DFT results

Compound, Space group, Functional, Spectral extent of optical hyperbolicity [eV], avg. Im ε_inter for λ from 800 to 2500 nm
Fe3Ni2, "Immm, #71", DFT-r2SCAN, 0.00, 27
LaAgIn6, "Cmmm, #65", DFT-r2SCAN, 0.00, 73
Nb2WRh, "P4/mmm, #123", DFT-r2SCAN, 0.00, 49
AgPdSe4, "P2/m, #10", DFT-r2SCAN, 0.00, 23
diiron silicide, "Cmcm, #63", DFT-r2SCAN, 0.00, 28
BaSrMgZn, "P4mm, #99", DFT-r2SCAN, 0.00, 32
BaMgGa2Al2, P-3m1, DFT-r2SCAN, 0.00, 26
CuPd3Se6, "R3, #146", DFT-r2SCAN, 0.00, 54
Sr2Pt4GeAs3, "P-4m2, #115", DFT-r2SCAN, 0.00, 28
Ba2Pd4ZnIn3, "P-4m2, #115", DFT-r2SCAN, 0.00, 33
Rh2PdB2, "Cc, #9", DFT-r2SCAN, 0.00, 31
TiNbNi, "Ima2, #46", DFT-r2SCAN, 0.00, 65